First-principles data

We ran vdW-DF2 on the GeH4/NiSi(010) adsorption system, bare substrate, Pnma axes with b < a and b < c (coverage 0.89 per nm², intact) (remark: partly dissociated, with a bond stretched by over 18%; the thin slab distorts; the surface is metastable, as it has a lower form; at best metastable, as a reacted form is lower in r2SCAN+rVV10) and found that its length of the shortest adsorbate-to-surface Ge-Ni bond is 2.48 Å.